| crystal | symmetry | case | functional | remark | substitution energy [eV] |
|---|---|---|---|---|---|
| BeZnSe2 | P-4m2 | S-on-Se substitution, 1/16 substitution | HSE06 hybrid DFT | doubtful: it includes the strain energy of another functional's geometry | -0.23 |
| FeSi2 | Cmce | Pb substituting for Fe (site 1 of 2), 1 in 8 | r2SCAN meta-GGA | - | 7.00 |